Relaxed structures from a DFT study of the aqueous half-reaction [VOF2(H2O)3] + e⁻ ⇌ [VF2(OH)2(H2O)2]⁻

They can include metastable forms and fragments. Learned potentials proposed many of the starting structures.

A dissolved species (2 F, 4 H, 3 O and 1 V atoms, charge -1, triplet), relaxed in B3LYP-D4 in a continuum of water:
10
pbc="F F F"
V 0.165 0.129 0.474
F -0.995 -0.105 1.929
F 1.514 1.056 1.536
O -0.091 1.59 -0.685
O 1.345 -1.24 -0.055
O -1.339 -0.972 -0.695
H 0.463 2.351 -0.448
H -1.088 -1.137 -1.619
H 2.237 -1.125 0.307
H -2.211 -0.548 -0.744

A dissolved species (2 F, 6 H, 4 O and 1 V atoms, charge -1, triplet), relaxed in B3LYP-D4 in a continuum of water:
13
pbc="F F F"
V 0.424 0.135 -0.402
F 0.421 0.046 -2.353
F -0.16 1.982 -0.294
O 0.292 -1.764 -0.133
O -1.856 -0.002 -0.469
O 0.401 0.251 1.792
O 2.305 0.435 -0.326
H -0.019 -2.244 -0.915
H -2.247 -0.624 0.164
H 2.71 0.398 -1.205
H -0.004 -0.513 2.232
H -2.183 0.875 -0.208
H -0.084 1.026 2.119

A dissolved species (2 F, 2 H, 2 O and 1 V atoms, charge -1, triplet), relaxed in B3LYP-D4 in a continuum of water:
7
pbc="F F F"
V 0.42 -0.094 0.002
F 1.193 -1.669 0.651
F 1.831 0.956 -0.63
O -0.666 -0.367 -1.504
O -0.443 0.634 1.5
H -1.439 -0.947 -1.418
H -0.897 1.486 1.399

A dissolved species (2 F, 4 H, 3 O and 1 V atoms, charge -1, triplet), relaxed in B3LYP-D4 in a continuum of water:
10
pbc="F F F"
V 0.507 0.394 0.082
F -0.309 2.018 0.555
F 2.282 1.161 -0.103
O 0.423 -0.217 -1.702
O 1.054 -0.818 1.414
O -1.527 -0.439 0.283
H 1.239 -0.031 -2.193
H 0.356 -1.409 1.735
H -2.189 0.256 0.433
H -1.836 -0.917 -0.504

A dissolved species (2 F, 4 H, 3 O and 1 V atoms, charge -1, triplet), relaxed in B3LYP-D4 in a continuum of water:
10
pbc="F F F"
V -0.093 0.734 0.357
F -0.083 0.251 2.174
F -0.479 2.602 0.701
O 0.403 -1.397 0.051
O -1.656 0.485 -0.668
O 1.515 1.124 -0.548
H -0.06 -1.999 0.656
H 0.23 -1.748 -0.838
H -1.792 -0.408 -1.02
H 2.015 0.356 -0.863

A dissolved species (2 F, 6 H, 4 O and 1 V atoms, charge -1, triplet), relaxed in B3LYP-D4 in a continuum of water:
13
pbc="F F F"
V -0.304 0.154 0.735
F 0.481 0.426 2.468
F -2.091 0.379 1.402
O -1.227 -0.148 -1.275
O -0.094 1.957 0.042
O 1.773 -0.128 -0.031
O -0.234 -1.788 0.761
H -1.018 -2.226 0.399
H 1.972 0.346 -0.854
H -0.871 -0.895 -1.78
H 0.776 2.353 0.195
H 1.901 -1.069 -0.238
H -1.064 0.636 -1.824

A dissolved species with 12 outer waters (2 F, 28 H, 15 O and 1 V atoms, charge -1, triplet), relaxed in B3LYP-D4 in a continuum of water:
46
pbc="F F F"
V 1.006 0.124 1.349
F 0.943 1.507 2.628
F 2.947 0.438 1.036
O 0.578 0.491 -0.442
O 1.325 -1.679 1.795
O -1.07 -0.19 1.721
H 1.31 0.799 -1.018
H 0.536 -2.178 2.061
H -1.614 0.595 1.45
H -1.436 -0.955 1.21
O -3.65 -0.522 -1.334
H -3.161 -1.193 -0.809
H -4.178 -0.025 -0.669
O 4.579 0.792 3.099
H 5.411 0.359 2.859
H 3.987 0.648 2.322
O 2.288 -3.048 -0.312
H 1.989 -2.61 0.533
H 2.542 -3.953 -0.076
O -1.593 1.324 -1.735
H -0.817 0.976 -1.212
H -2.297 0.636 -1.656
O 3.834 -0.86 -1.145
H 3.392 -1.722 -0.991
H 3.591 -0.347 -0.339
O -4.953 1.044 0.609
H -5.205 0.525 1.387
H -4.104 1.48 0.855
O 2.408 1.115 -2.536
H 1.656 0.829 -3.099
H 2.888 0.305 -2.257
O -2.416 2.038 0.896
H -2.13 2.031 -0.044
H -1.862 2.716 1.357
O 0.002 0.632 -3.953
H -0.15 -0.314 -4.096
H -0.634 0.879 -3.24
O -0.66 3.628 2.26
H -0.979 3.951 3.116
H -0.048 2.887 2.475
O -1.983 -2.209 0.131
H -2.156 -3.11 0.442
H -1.229 -2.272 -0.519
O 0.057 -1.982 -1.595
H 0.819 -2.506 -1.264
H 0.241 -1.074 -1.252

A dissolved species with 12 outer waters (2 F, 28 H, 15 O and 1 V atoms, charge -1, triplet), relaxed in B3LYP-D4 in a continuum of water:
46
pbc="F F F"
V 1.471 0.904 0.345
F 0.888 2.679 0.53
F 3.353 1.51 0.056
O 1.405 0.092 -1.371
O 1.991 -0.086 1.855
O -0.542 0.29 0.63
H 2.227 0.242 -1.88
H 1.268 -0.352 2.445
H -0.784 0.095 1.58
H -0.84 -0.525 0.14
O -2.889 -0.089 -2.245
H -3.434 -0.25 -3.03
H -2.072 0.387 -2.563
O -3.934 0.342 2.354
H -3.701 0.77 1.495
H -4.502 -0.406 2.114
O -0.935 -2.965 1.944
H 0.029 -2.965 1.73
H -1.346 -2.687 1.101
O -1.134 3.451 -1.14
H -0.402 3.25 -0.517
H -1.902 2.988 -0.748
O 4.018 0.858 -2.412
H 4.652 0.125 -2.399
H 3.939 1.144 -1.47
O -2.955 1.552 0.041
H -3.183 1.04 -0.765
H -2.066 1.198 0.272
O 4.812 2.05 2.216
H 4.265 1.844 1.42
H 4.459 1.468 2.905
O -1.35 -0.454 3.066
H -1.247 -1.401 2.81
H -2.301 -0.243 2.909
O -0.621 1.247 -2.836
H 0.103 0.796 -2.335
H -0.776 2.077 -2.329
O -1.574 -1.88 -0.62
H -2.122 -1.383 -1.271
H -0.795 -2.222 -1.116
O 1.741 -2.841 1.11
H 1.538 -2.83 0.149
H 1.955 -1.906 1.32
O 0.911 -2.508 -1.549
H 1.249 -2.874 -2.38
H 1.133 -1.531 -1.558

A dissolved species with 12 outer waters (2 F, 30 H, 16 O and 1 V atoms, charge -1, triplet), relaxed in B3LYP-D4 in a continuum of water:
49
pbc="F F F"
V -0.35 0.031 -0.223
F -0.659 -0.136 -2.2
F -0.693 1.939 -0.318
O -0.509 -1.905 -0.094
O -2.533 0.051 0.095
O -0.134 0.199 1.864
O 1.555 0.147 -0.388
H -0.46 -2.338 -0.96
H -2.831 -0.786 0.538
H 1.94 -0.023 -1.273
H -0.534 -0.509 2.429
H -2.808 0.778 0.674
H -0.363 1.073 2.278
O 0.766 1.532 -3.699
H 0.167 0.926 -3.198
H 0.869 2.302 -3.091
O -2.474 -1.861 -3.033
H -2.936 -1.426 -3.764
H -1.811 -1.197 -2.712
O -4.206 -3.125 -1.312
H -4.185 -4.058 -1.574
H -3.583 -2.671 -1.933
O 0.961 -3.065 1.832
H 0.433 -2.712 1.064
H 1.738 -2.461 1.846
O -2.855 -2.474 1.019
H -3.418 -2.812 0.284
H -1.946 -2.417 0.613
O 2.75 2.452 0.154
H 3.699 2.277 0.235
H 2.315 1.561 -0.001
O 1.534 3.98 2.053
H 2.015 3.411 1.399
H 2.171 4.141 2.764
O -0.653 2.613 2.934
H 0.146 3.133 2.657
H -0.618 2.593 3.902
O 2.963 -1.113 1.535
H 3.768 -1.453 1.117
H 2.47 -0.647 0.803
O 0.91 3.513 -1.721
H 0.243 2.993 -1.208
H 1.734 3.327 -1.229
O -1.069 -1.923 3.316
H -0.323 -2.435 2.916
H -1.847 -2.199 2.799
O 2.82 -0.121 -2.958
H 2.169 0.532 -3.322
H 3.658 0.362 -2.909

A dissolved species with 12 outer waters (2 F, 30 H, 16 O and 1 V atoms, charge -1, triplet), relaxed in B3LYP-D4 in a continuum of water:
49
pbc="F F F"
V 0.172 0.286 -0.843
F 0.255 0.128 -2.843
F 0.024 2.219 -0.988
O -0.152 -1.616 -0.661
O -2.038 0.463 -0.91
O 0.064 0.426 1.282
O 2.084 0.325 -0.691
H -0.461 -2.036 -1.484
H -2.521 -0.043 -0.201
H 2.546 0.258 -1.547
H -0.353 -0.376 1.674
H -2.303 1.402 -0.756
H -0.428 1.206 1.648
O -1.166 2.657 2.22
H -1.429 2.656 3.152
H -0.364 3.243 2.161
O 1.068 4.118 1.812
H 1.741 3.525 1.387
H 1.503 4.471 2.602
O -3.417 -0.771 -3.008
H -4.131 -1.251 -2.562
H -2.96 -0.278 -2.287
O 1.833 -3.195 0.393
H 2.478 -2.52 0.708
H 1.124 -2.648 -0.033
O 2.931 2.546 0.577
H 2.607 1.729 0.105
H 3.613 2.227 1.187
O 3.444 -1.049 1.147
H 2.941 -0.498 0.483
H 3.147 -0.729 2.012
O -2.319 3.165 -0.303
H -2.188 3.081 0.664
H -1.4 3.039 -0.638
O 0.523 -4.057 2.621
H 1.061 -3.836 3.396
H 1.077 -3.792 1.838
O -3.435 -0.798 1.033
H -4.085 -1.418 0.67
H -2.726 -1.363 1.426
O 2.795 0.07 -3.546
H 3.038 0.931 -3.916
H 1.816 0.117 -3.412
O -1.145 -2.001 1.75
H -0.821 -2.019 0.803
H -0.663 -2.731 2.201
O -0.995 -2.135 -3.522
H -1.916 -1.816 -3.407
H -0.469 -1.312 -3.393

A dissolved species (2 F, 6 H, 4 O and 1 V atoms, doublet), relaxed in B3LYP-D4 in a continuum of water:
13
pbc="F F F"
V -0.673 0.218 -0.679
F -2.257 0.529 0.259
F -0.403 2.048 -0.936
O -0.644 -1.65 0.306
O -1.124 -0.324 -2.112
O 1.397 -0.14 -1.074
O 0.45 0.733 1.315
H -1.183 -1.717 1.111
H 0.225 -2.025 0.528
H 1.704 0.147 -1.95
H 1.983 0.289 -0.428
H 0.184 0.227 2.099
H 0.339 1.666 1.56

A dissolved species (2 F, 4 H, 3 O and 1 V atoms, doublet), relaxed in B3LYP-D4 in a continuum of water:
10
pbc="F F F"
V -0.633 -0.486 -0.22
F -0.223 -2.187 -0.848
F -1.565 -1.236 1.199
O 1.224 -0.028 -0.991
O -1.677 0.187 -1.21
O -0.143 0.944 1.186
H 1.78 -0.766 -1.293
H 1.812 0.644 -0.607
H -0.806 1.131 1.873
H 0.23 1.798 0.91

A dissolved species with 12 outer waters (2 F, 28 H, 15 O and 1 V atoms, doublet), relaxed in B3LYP-D4 in a continuum of water:
46
pbc="F F F"
V 0.923 0.722 -0.512
F 0.42 0.352 -2.301
F 0.551 0.145 1.271
O -0.819 1.699 -0.428
O 2.034 1.858 -0.48
O 1.942 -1.002 -0.641
H -1.557 1.505 -1.089
H -1.258 1.931 0.449
H 2.454 -1.191 -1.487
H 2.537 -1.255 0.121
O -1.642 -1.417 -2.032
H -0.817 -0.949 -2.279
H -1.688 -2.201 -2.599
O -4.949 1.248 -0.319
H -5.707 0.714 -0.602
H -4.564 0.765 0.453
O 3.362 -1.447 -2.821
H 3.173 -2.306 -3.23
H 3.028 -0.773 -3.465
O -2.052 2.325 1.814
H -2.634 1.539 1.933
H -1.344 2.235 2.492
O -2.815 1.126 -2.042
H -2.628 0.171 -2.155
H -3.62 1.166 -1.466
O 3.538 -1.584 1.414
H 2.895 -1.744 2.151
H 4.103 -2.37 1.36
O -1.679 -1.57 0.77
H -1.671 -1.56 -0.215
H -0.892 -1.055 1.026
O 4.322 1.126 1.254
H 3.606 1.455 0.681
H 4.123 0.171 1.348
O -3.613 0.047 1.743
H -2.95 -0.61 1.395
H -4.05 -0.377 2.497
O 2.249 0.581 -4.274
H 1.489 0.58 -3.652
H 1.871 0.367 -5.14
O 1.478 -1.612 3.175
H 1.029 -1.022 2.536
H 0.942 -2.42 3.19
O 0.24 1.934 3.333
H 0.465 1.261 2.658
H 0.173 1.44 4.164

A dissolved species with 12 outer waters (2 F, 30 H, 16 O and 1 V atoms, doublet), relaxed in B3LYP-D4 in a continuum of water:
49
pbc="F F F"
V -0.932 -0.852 -1.797
F -2.732 -0.305 -1.395
F -0.494 0.974 -2.184
O -1.312 -2.58 -0.734
O -1.089 -1.475 -3.249
O 1.094 -1.282 -1.603
O -0.584 -0.065 0.437
H -1.591 -2.48 0.211
H -0.583 -3.253 -0.789
H 1.735 -0.655 -2.067
H 1.427 -1.293 -0.669
H -1.221 -0.488 1.054
H -0.718 0.905 0.484
O 1.449 2.905 1.365
H 1.28 2.444 2.221
H 0.595 2.861 0.881
O -2.269 -1.823 1.676
H -2.3 -2.295 2.522
H -3.203 -1.714 1.365
O -0.879 2.692 -0.145
H -1.859 2.626 -0.062
H -0.689 2.239 -0.994
O -4.542 -1.438 0.27
H -3.962 -1.03 -0.412
H -5.147 -0.731 0.54
O 0.809 -4.12 -1.322
H 1.231 -3.286 -1.607
H 1.375 -4.457 -0.611
O 2.88 0.41 -2.539
H 2.396 1.065 -3.093
H 3.043 0.859 -1.678
O 1.951 -0.9 0.961
H 2.52 -0.139 0.687
H 1.041 -0.519 0.978
O 3.234 1.366 0.058
H 4.12 1.621 0.355
H 2.603 1.99 0.516
O 1.005 1.62 3.78
H 1.476 0.75 3.791
H 0.066 1.398 3.872
O 1.164 1.997 -4.019
H 1.219 2.956 -3.891
H 0.468 1.693 -3.394
O 2.424 -0.734 3.665
H 2.023 -1.487 4.126
H 2.283 -0.914 2.703
O -3.561 2.017 -0.23
H -3.948 1.754 0.619
H -3.296 1.172 -0.656

A dissolved species (2 F, 4 H, 3 O and 1 V atoms, charge -1, triplet), relaxed in B3LYP-D4 in a continuum of water:
10
pbc="F F F"
V 0.274 0.409 0.155
F 1.361 1.945 -0.36
F 0.075 0.987 1.929
O -1.078 0.8 -1.095
O 1.596 -0.843 -0.326
O -0.897 -1.346 0.774
H -0.885 1.6 -1.609
H 2.394 -0.423 -0.683
H -1.768 -1.145 1.152
H -1.071 -1.984 0.063

A dissolved species (2 F, 6 H, 4 O and 1 V atoms, charge -1, triplet), relaxed in B3LYP-D4 in a continuum of water:
13
pbc="F F F"
V 0.523 0.249 -0.088
F -0.224 1.125 -1.648
F 1.861 1.606 0.291
O -1.034 1.656 0.803
O 1.789 -0.878 -0.981
O 0.513 -0.468 1.696
O -1.034 -1.233 -0.562
H -1.62 1.244 1.456
H -1.613 1.959 0.085
H 2.689 -0.527 -0.912
H 0.216 -1.387 1.767
H -1.277 -1.187 -1.502
H -0.788 -2.158 -0.405

A dissolved species (2 F, 4 H, 3 O and 1 V atoms, charge -1, triplet), relaxed in B3LYP-D4 in a continuum of water:
10
pbc="F F F"
V 0.171 0.474 0.204
F 1.213 2.06 -0.244
F -0.239 1.088 1.928
O -1.062 0.733 -1.196
O 1.614 -0.706 -0.059
O -0.99 -1.334 0.69
H -0.876 1.531 -1.714
H 2.432 -0.252 -0.314
H -1.783 -1.444 0.141
H -0.48 -2.151 0.565

A dissolved species (2 F, 6 H, 4 O and 1 V atoms, charge -1, triplet), relaxed in B3LYP-D4 in a continuum of water:
13
pbc="F F F"
V 0.046 0.551 -0.506
F 1.56 1.148 0.546
F -0.523 2.316 -1.078
O 0.944 0.26 -2.175
O -1.66 -0.294 -0.789
O -0.887 1.041 1.52
O 0.757 -1.418 0.182
H -1.627 -1.243 -0.981
H 1.421 -0.582 -2.216
H 0.094 -1.975 0.621
H -0.163 1.172 2.153
H 1.473 -1.31 0.828
H -1.436 0.335 1.896

A dissolved species (2 F, 4 H, 3 O and 1 V atoms, charge -1, triplet), relaxed in B3LYP-D4 in a continuum of water:
10
pbc="F F F"
V -0.309 -0.271 0.709
F -1.417 -1.082 2.078
F 0.659 0.801 1.915
O 0.378 -1.929 0.13
O 1.036 0.665 -0.775
O -1.784 0.453 -0.215
H -1.577 0.965 -1.011
H 1.031 -1.88 -0.586
H 1.266 1.582 -0.555
H 0.716 0.695 -1.691

A dissolved species with 12 outer waters (2 F, 28 H, 15 O and 1 V atoms, charge -1, triplet), relaxed in B3LYP-D4 in a continuum of water:
46
pbc="F F F"
V -0.023 1.069 0.32
F 0.957 2.849 0.267
F -1.13 1.757 1.675
O -0.474 1.227 -1.504
O 1.571 0.159 0.743
O -1.054 -0.746 0.494
H -0.084 2.009 -1.943
H 2.349 0.744 0.834
H -1.929 -0.838 0.03
H -0.573 -1.595 0.311
O 2.168 -1.686 -1.213
H 1.534 -1.443 -1.927
H 2.02 -0.995 -0.521
O -1.624 -3.05 -2.076
H -1.033 -3.272 -1.317
H -1.788 -3.883 -2.543
O 0.874 3.699 -2.264
H 1.723 3.513 -2.694
H 1.029 3.516 -1.31
O 3.501 2.349 0.909
H 2.622 2.694 0.633
H 4.051 2.401 0.113
O -1.174 0.194 3.884
H -1.935 -0.402 3.818
H -1.239 0.774 3.092
O -2.997 1.062 -2.444
H -2.057 1.148 -2.129
H -2.929 0.867 -3.391
O 0.166 -3.127 -0.023
H 0.398 -3.453 0.881
H 0.996 -2.762 -0.416
O 0.128 -0.996 -3.011
H -0.138 -0.201 -2.486
H -0.522 -1.69 -2.774
O -3.327 -1.189 -0.902
H -3.309 -0.415 -1.515
H -2.882 -1.912 -1.398
O 0.164 4.941 1.758
H 0.452 4.176 1.21
H 0.732 5.672 1.473
O 0.833 -3.748 2.554
H 0.94 -2.798 2.834
H 0.087 -4.083 3.074
O 1.196 -1.131 3.152
H 1.369 -0.697 2.281
H 0.361 -0.711 3.463

A dissolved species with 12 outer waters (2 F, 28 H, 15 O and 1 V atoms, charge -1, triplet), relaxed in B3LYP-D4 in a continuum of water:
46
pbc="F F F"
V 0.611 -0.007 0.356
F 1.802 1.582 0.19
F 0.301 0.399 2.167
O -0.447 0.587 -1.093
O 1.915 -1.276 -0.106
O -0.858 -1.53 0.595
H -0.153 1.423 -1.498
H 2.803 -0.955 -0.39
H -1.211 -1.848 -0.257
H -0.641 -2.335 1.143
O 0.924 -3.064 -1.92
H 1.328 -2.422 -1.279
H 1.519 -3.065 -2.684
O 2.421 -3.383 1.485
H 2.758 -4.089 0.914
H 2.262 -2.61 0.876
O 4.397 1.899 0.268
H 4.626 2.655 -0.293
H 3.406 1.853 0.254
O -1.803 3.939 2.472
H -2.533 4.391 2.92
H -2.01 2.97 2.548
O 4.511 -0.573 -0.903
H 4.552 -0.471 -1.866
H 4.583 0.347 -0.546
O -2.963 1.103 -0.249
H -2.047 0.897 -0.571
H -3.487 0.324 -0.54
O -1.452 -1.656 -2.249
H -0.656 -2.239 -2.26
H -1.092 -0.768 -2.005
O -3.995 -1.36 -1.161
H -4.634 -1.333 -1.889
H -3.137 -1.592 -1.583
O -2.044 3.848 -0.297
H -2.511 2.995 -0.388
H -1.964 3.969 0.679
O -0.201 -3.63 2.12
H -0.559 -4.463 1.778
H 0.772 -3.661 1.921
O 0.507 3.398 -1.372
H 1.018 2.867 -0.723
H -0.361 3.577 -0.942
O -2.287 1.256 2.441
H -2.597 1.154 1.508
H -1.374 0.898 2.427

A dissolved species with 12 outer waters (2 F, 30 H, 16 O and 1 V atoms, charge -1, triplet), relaxed in B3LYP-D4 in a continuum of water:
49
pbc="F F F"
V 0.109 0.124 -0.374
F -0.844 0.412 -2.03
F 0.927 1.936 -0.445
O -1.726 1.008 0.443
O 1.657 -0.668 -1.219
O 0.619 -0.088 1.491
O -0.742 -1.864 -0.349
H -1.577 1.328 1.363
H -2.097 1.788 -0.066
H 2.309 -0.016 -1.518
H 0.474 -0.98 1.848
H -0.489 -2.302 -1.197
H -0.314 -2.416 0.359
O -0.225 3.798 -1.904
H 0.105 4.657 -1.601
H 0.256 3.126 -1.357
O 0.521 -2.625 -2.676
H 1.099 -1.922 -2.279
H 1.029 -3.446 -2.596
O -4.368 2.067 -2.81
H -4.063 1.124 -2.731
H -5.294 2.06 -2.525
O -2.692 3.118 -0.868
H -3.291 2.799 -1.585
H -1.875 3.442 -1.317
O -3.301 -0.421 -2.552
H -3.538 -0.757 -1.66
H -2.364 -0.132 -2.427
O 2.95 -2.438 0.284
H 3.484 -3.032 -0.264
H 2.492 -1.809 -0.349
O 3.692 -0.572 4.583
H 3.535 -0.442 3.615
H 3.101 -1.298 4.832
O -0.752 1.653 2.938
H -1.168 1.205 3.69
H -0.14 0.974 2.53
O 3.279 -0.145 1.897
H 2.292 -0.044 1.782
H 3.457 -0.974 1.406
O -3.424 -1.212 0.181
H -3.038 -0.337 0.4
H -2.608 -1.724 0.005
O 0.655 -3.113 1.582
H 1.546 -3.035 1.157
H 0.523 -4.056 1.761
O 3.579 1.978 0.038
H 2.621 2.023 -0.178
H 3.619 1.247 0.692

A dissolved species with 12 outer waters (2 F, 30 H, 16 O and 1 V atoms, charge -1, triplet), relaxed in B3LYP-D4 in a continuum of water:
49
pbc="F F F"
V 0.634 -0.526 0.219
F 0.139 0.034 -1.605
F 1.435 1.225 0.627
O -1.383 0.321 0.657
O 2.311 -1.263 -0.293
O 0.639 -1.025 2.102
O -0.282 -2.422 -0.197
H -1.513 0.389 1.639
H -1.584 1.224 0.298
H 3.079 -0.806 0.106
H 0.572 -1.982 2.242
H -1.26 -2.35 -0.278
H 0.023 -2.894 -1.018
O 2.806 -0.065 3.334
H 3.033 -0.679 4.047
H 1.985 -0.447 2.908
O -1.878 2.835 -0.268
H -1.495 2.772 -1.188
H -2.8 3.11 -0.372
O 4.491 -0.041 1.163
H 5.194 -0.693 1.295
H 3.956 -0.069 1.996
O -0.352 2.754 4.018
H -0.152 3.053 3.09
H -1.027 3.369 4.343
O -0.667 2.38 -2.618
H -0.283 1.542 -2.267
H -1.384 2.075 -3.221
O 0.548 -3.681 -2.439
H 1.371 -3.162 -2.642
H 0.856 -4.578 -2.245
O 0.255 3.398 1.457
H 0.737 2.582 1.159
H -0.564 3.377 0.918
O -2.701 1.234 -4.16
H -2.504 0.356 -3.74
H -3.573 1.485 -3.819
O -1.352 0.245 3.365
H -1.014 1.123 3.658
H -0.547 -0.258 3.069
O 2.692 -2.059 -2.764
H 2.612 -1.735 -1.812
H 3.543 -2.518 -2.809
O -2.933 -1.653 -0.412
H -2.561 -0.86 0.046
H -3.684 -1.953 0.122
O -1.882 -1.08 -2.971
H -1.088 -0.717 -2.512
H -2.449 -1.364 -2.226
